Calculated properties

Rb4SeSO6 in P3m1
functional: PBE0-1/3
calculated energy gap: 7.06 eV